First-principles data

Crystal, Case, Method, Vacuum work function [eV]
L12 Ag3In, "(3 1 1) surface, film 5.0 angstroms in thickness", DFT-r2SCAN, 4.28